Q: What does HSE06 on r²SCAN+rVV10 geometries give for a 3-layer stack of H-MoTe2 in AbA BcB CbC stacking (anion positions in capital letters, lowest atomic plane first) (remark: not checked against measurements)?
A: The absolute K-point VBM position (referenced to the vacuum above) is -5.166 eV, the layer-resolved VBM weight (layer 1, numbered bottom to top) is 0.00 %, the layer-resolved VBM weight (layer 2, numbered bottom to top) is 50 %, the layer-resolved VBM weight (layer 3, numbered bottom to top) is 50 %, the CB edge position (0.60 of the way from the zone centre to K) vs. top vacuum level is -3.780 eV and the share of the CBM partial charge density in layer 1 from the bottom is 28 %.

Q: What does HSE06 ΔSCF on r²SCAN+rVV10 geometries give for a Cl atom (bonded to Ti; one of 2 alike) of intact adsorbed TiCl4 on hydroxylated m-HfO2(-111) slab with 2.3 singly coordinated and 2.3 bridge-bonded OH groups per nm² of surface (adsorption density 0.76 nm⁻²) (remark: not checked against measurements; a bond of the surface opens)?
A: The Cl 2p3/2 binding energy minus that of Cl bonded to Ti in gaseous TiCl4 is -2.33 eV.

Q: What does HISS give for interstitial hydrogen in low-density amorphous InGaZnO4 (5.24 g/cm³) (structure 1, 168 atoms per cell, E_F = E_C, μ = ½E(H2)) (remark: a learned potential made the glass; not checked against measurements)?
A: The minimum formation energy among the sites for charge +1 is -0.01 eV, the most-stable-site formation energy (charge -1, only hydridic H counted at -1) is -0.41 eV and the formation energy of a hydroxyl with two nearby trapped electrons at the most stable site in charge state -1 is -1.05 eV.

Task: estimate the transition-state theory on r²SCAN+rVV10 result for the reaction Si-H + NH3 → Si-NH2 + H2 of one molecule with one Si-H bond in a-SiN:H ([H] = 20 at.%, cell composition Si44N62H26) (attack at Si with bonds of 1.48 Å to H and 1.72, 1.73 and 1.75 Å to N, leaving H attached to 1 Si, at one 1.48 Å bond selected for a low-energy TS) (remark: not checked against measurements; the glass is a bond-switching model; may be several orders of magnitude too high; the highest of 2 saddles; rough, as the saddle's unstable mode wasn't resolved; no tunnelling or back reaction).
Answer: log10 of the first-order rate constant in s⁻¹ at 25 °C for a molecule adjacent to the bond 2.3 and log10 of the number of reactions per bond per second at 25 °C when equilibrated with the gas at 1 bar -12.2

Q: What does PW6B95-D3(BJ)//ωB97X-D3(BJ) give for the gas-phase reaction between Al(C2H5)3 and CH3 yielding Al(C2H4)(C2H5)2 and CH4 by abstraction?
A: The 298 K reaction enthalpy is -91.1 kJ mol⁻¹.

Q: What does r²SCAN on HSE06 geometries give for lanthanum substituting for zirconium in monoclinic zirconia [P2_1/c] (charge +1, spin 1, about C1 symmetry, nucleus: Zr with 7 O at 2.01 to 2.35 Å, 2.13 Å from the atom with the most spin) (remark: a lower, rearranged state exists; the isotropic part is numerically unsure by about 3 MHz; the isotropic part lacks core polarization; in a test radical the isotropic part was over 25% off the all-electron value)?
A: The isotropic hyperfine parameter a for zirconium-91 is 5.66 MHz.

Q: What does scalar-relativistic MP2 give for a neutral Mo atom interacting with a neutral Rh atom in vacuum (lowest state found, impact parameter b = 0, vs. E_cm) (remark: not checked against measurements)?
A: The apsis of the collision at 100 eV is 1.117 Å, the apsis of the collision at 1000 eV is 0.684 Å and the apsis of the collision at 3000 eV is 0.4845 Å.

Task: estimate the BEEF-vdW on rescaled rev-vdW-DF2 geometries result for subsurface interstitial O under the Ni/Si-terminated NiSi(111) surface (axes b < a < c, the most weakly bound atom of an adsorbed layer of 5.2 O atoms/nm² (4 per cell), with the others left on the surface, most stable site up to 2.15 Å deep) (remark: the same calculation in rev-vdW-DF2 missed its lab check on pure metals; the layer reconstructs the surface, and other reconstructions may be lower).
Answer: ΔE vs. O(ads) 1.68 eV

Task: estimate the RPBE + a wind-force scattering model result for the vacancy-mediated Si self-diffusion jump in iridium monosilicide [Pnma] (hop length 3.61 Å, hop vector (0.14, -0.5, -0.5) in units of the lattice vectors a, b, c) (remark: the same calculation in r2SCAN missed its lab check; the crystal distorts easily, so it may depend on the cell; may depend on the cell's size; its sign is often wrong in transition metals).
Answer: electron-wind coefficient K = Z*_wind ρ for current along the jump (negative for a push along the electron flow) 241 μΩ-cm

Q: What does r2SCAN meta-GGA give for a Ga atom (bonded to 4 O; 2.93 Å from the defect) at an O vacancy (charge +2; the missing O was bonded to 1 In and 2 Ga; nearest metals Ga at 2.1 Å, Ga at 2.3 Å, Ga at 2.5 Å, In at 2.9 Å and Ga at 2.9 Å) in amorphous In-Ga-Zn-O (In:Ga:Zn = 1:4:1) (remark: not checked against measurements; a learned potential made the glass; without the cell's charged background, about 0.2 eV higher per unit of positive charge; with the core hole its sign may differ)?
A: The initial-state Ga 1s core-level binding energy shift relative to the Ga average in the defect-free film is 0.18 eV and the initial-state Ga 1s core-level binding energy shift relative to the same atom in the defect-free structure is -0.06 eV.

Task: estimate the DFT (PBEsol) result for monoclinic P21/c HfO2 with 6.25% cation-site Co doping and 3.12% of O sites vacant for charge compensation (zero external stress, random alloy modelled by one Hf30Co2O62 SQS) (remark: not checked against measurements).
Answer: smallest of the three pseudocubic lattice parameters 5.105 Å, intermediate edge length of the pseudocubic cell 5.154 Å and longest cell edge in the pseudocubic setting 5.274 Å

Q: What does DFT-LDA give for a 5-layer stack of BN in Ab Bc Cb Ac Ca stacking (sites lettered from the bottom, anions in capitals) (remark: not checked against measurements)?
A: The in-plane lattice constant held at the single-layer value is 2.489 Å, the change in electrostatic potential from the bottom vacuum to the top vacuum is 0.2 mV and the vertical 2D polarization (up is positive) is 0.002 pC/m.

Q: What does LAK on r²SCAN geometries give for a Zn atom (bonded to 4 O; 3.62 Å from the defect) at interstitial H (charge +1; as a hydroxyl; nearest metals Zn at 2.5 Å, Zn at 2.6 Å, In at 2.6 Å, In at 2.6 Å and In at 2.8 Å) in amorphous In-Ga-Zn-O (In:Ga:Zn = 5:1:6) (remark: such values missed their lab check; a learned potential made the glass)?
A: The ⁶⁷Zn NQCC (C_Q) is 19.8 MHz.

Q: What does r²SCAN with HSE06 band edges give for arsenic substituting for tin in rutile tin dioxide (optimal growth conditions for doping, As at -1.23 eV and Sn at -3.03 eV on a chemical-potential scale where the pure elements are 0) (remark: not checked against measurements)?
A: The formation energy at the VBM for charge state +1 is -1.71 eV and the formation energy with the Fermi level at midgap is -0.28 eV.

Task: estimate the DFT (PBEsol) result for perovskite-phase SrTiO3 with Zr occupying 1 of the Ti sites in 8 formula units (stress-free, space group R3, pseudocubic axes a ≤ b ≤ c) (remark: not checked against measurements).
Answer: unit-cell dimension a 3.923 Å, cell length b 3.923 Å, lattice parameter c 3.923 Å, cell volume per formula unit 60.37 Å^3, avg. ∠M–X–M (X = anion linking MX₆ octahedra) 166.5 ° and greatest deviation of any interaxial angle from 90° 0.1 °

Q: What does DFT-LDA give for HfO2 in the tetragonal P42/nmc phase with 6.25% yttrium and 6.25% tantalum substitution on the cation sublattice (zero external stress, random alloy modelled by one Hf28Y2Ta2O64 SQS) (remark: the same calculation in r2SCAN+rVV10 missed its lab check; functionals disagree widely; the atoms moved further after the cell was relaxed, which leaves some stress)?
A: The direction-averaged clamped-strain static permittivity is 84.2, the lowest principal clamped static permittivity ε^S is 21.6, the middle principal static relative permittivity at fixed strain is 54.9 and the ε_max^S (static, largest principal value) is 176.1.

Q: What does r²SCAN+rVV10 give for SiMe3(NHSiMe3) adsorbed on bare β-Mo2N(001) (coverage 0.69 per nm², reacted: split into Si2C5H16N (on Mo) and CH3 (on Mo), 1 Si-C bond opened) (remark: this method missed its lab check; the surface is metastable, as it has a lower form; other products may be lower)?
A: The reactive adsorption energy E_ads vs. gas-phase adsorbate (more negative = stronger binding) is -1.95 eV.

Q: What does ωB97M-V//ωB97X-D3(BJ) give for gaseous SiCl3Br (name: bromotrichlorosilane)?
A: The IE_v is 11.23 eV and the adiabatic IP is 10.79 eV.

Q: What does r²SCAN+rVV10 give for the reaction 1/2 Br2(g) → Br(surface) on initially bare Cu(100), after adsorbing 11.8 Br per nm² (1.01 nm² cell) (remark: this method missed its lab check; a rebuilt layer, which a real surface needn't reach)?
A: The average ΔE of reaction over the coverage range from zero to the present coverage is -1.61 eV and the mean differential reaction energy over the coverage step from 7.9 per nm² to this coverage is -0.43 eV.

Task: estimate the ωB97X-D3(BJ) result for the transition state of the gas-phase oxidative addition CoCl2 + SiH4 → CoH(SiH3)Cl2 (sextet path).
Answer: imaginary frequency magnitude 1326 1/cm, Σq_Hirshfeld (atoms of reactant 1) -0.01 e and fragment spin population of reactant 1 4.43

Task: estimate the ωB97M-V//ωB97X-D3(BJ) result for gas-phase cleavage of the parent ion RuO2(OH)⁺ into the fragment ion RuO(OH)⁺ and atomic O (remark: not checked against measurements; unsure, as CCSD(T) disagrees).
Answer: dissociation energy D_0 2.61 eV

Q: What does rev-vdW-DF2//r²SCAN+rVV10 give for the etch step (*O)2SiF2 + PF3(g) → (*O)SiF3 + *OPF2 (PF3 breaking the Si-O back bond) on α-quartz SiO2(0001) slab at a geminal hydroxyl coverage of 9.7 OH/nm² (1.44 nm² surface cell) (remark: not checked against measurements)?
A: The reactant adsorption energy (negative if bound) is -0.20 eV, the product energy minus the sum of the isolated reactant energies is 1.81 eV and the reaction energy from separated reactants to product at the most favorable site found is 1.35 eV.

Q: What does CCSD(T)//ωB97X-D3(BJ) give for gas-phase CO⁺ formation via e⁻ + Ir(CO)2 → Ir(CO) + CO⁺ + 2e⁻ (remark: not checked against measurements)?
A: The 0 K thermochemical limit for the reaction is 15.92 eV.

Task: estimate the r²SCAN-D4//ωB97X-D3(BJ) result for the gas-phase ion-pair formation e⁻ + ZrCpCl3 → ZrCpCl2⁺ + Cl⁻ + e⁻ (remark: not checked against measurements).
Answer: 0 K thermochemical limit for the reaction 8.07 eV

Q: What does r²SCAN-D4//ωB97X-D3(BJ) give for the gas-phase ion-pair formation e⁻ + VO2Br → VOBr⁺ + O⁻ + e⁻ (remark: not checked against measurements)?
A: The 0 K thermochemical limit for the reaction is 12.81 eV.

Task: estimate the DFT (PBEsol) result for the band of the symmetric N-H stretch of weakly hydrogen-bonded NH2 bonded to Al (6 modes per cell) at the reacting site before the step N-H* + MoO2Cl2 → N-MoO2Cl* + HCl on NH2/H-terminated AlN(10-10) (one NH2 on each surface Al, one H on each surface N) (cell area 0.9 nm²).
Answer: ω_harm (intensity-weighted mean) 3304 1/cm

Q: What does PBE0-D3(BJ) on r²SCAN+rVV10 geometries give for the reaction Si-H + HF → Si-F + H2 of one molecule with one Si-H bond in a-Si:H (10% H, H12Si108 cell) (at one 1.49 Å bond picked for a low transition state, with the attacked Si bonded to H at 1.49, H at 1.49, Si at 2.30 and Si at 2.30 Å, and the leaving H to Si at 1.49 Å, the 1st of 2 such) (remark: a learned potential made the glass; the highest of 2 saddles)?
A: The calculated E_g (Γ point, TS) is 2.11 eV.

Task: estimate the PBE0-D3(BJ)//ωB97X-D3(BJ) result for the gas-phase dissociative ionization e⁻ + InMe(NEt2) → InMe + NEt2⁺ (rearranged) + 2 e⁻ (remark: not checked against measurements).
Answer: 0 K thermochemical limit for the reaction 6.17 eV

Task: estimate the r²SCAN+rVV10//rev-vdW-DF2 result for the conversion of cyclo[CH(SiH3)CHCHCHCH]* to cyclo[CH(SiH2)CHCHCHCH]* + H* over PtSi(011) (Si-terminated, axes chosen so that b < a < c) (remark: not checked against measurements).
Answer: reaction energy at infinite separation of the adsorbed species -1.06 eV

Task: estimate the r²SCAN+rVV10//rev-vdW-DF2 result for I adatom on Rh(111) precovered with 6.0 I atoms per nm² (surface cell area 1.01 nm²) (remark: the same calculation in rev-vdW-DF2 missed its lab check on clean surfaces; the slab's lower magnetic state isn't used).
Answer: adsorption energy E_ads (negative = bound) -2.40 eV and ΔΔE_ads vs. clean surface (positive = weaker binding) 1.22 eV

Task: estimate the ωB97M-V/SMD//B3LYP-D4 with 12 explicit outer waters plus a DLPNO-CCSD(T) correction found without them result for the reaction [Pb(C3H4N2)(H2O)3]²⁺ ⇌ [Pb(C3H4N2)(OH)(H2O)2]⁺ + H⁺ in aqueous solution (ligand, in any protonation state: imidazole) (remark: the same calculation in ωB97M-V/SMD missed its lab check; the method's mean absolute error on like measurements is 1.9 log units).
Answer: dissociation constant (pKa, 25 °C) 7.5

Task: estimate the DD-r²SCAN result for a native oxygen interstitial in hexagonal lanthanum oxide (most favourable atomic arrangement for each defect charge) (remark: not checked against measurements).
Answer: lowest principal value of the force dipole tensor at defect charge q = 0 (positive when it dilates the crystal) 6.4 eV, second-largest principal component of the elastic dipole tensor for charge state 0 (positive if the defect expands the lattice) 11.2 eV and largest principal value of the elastic dipole tensor in charge state 0 (positive for lattice expansion) 15.7 eV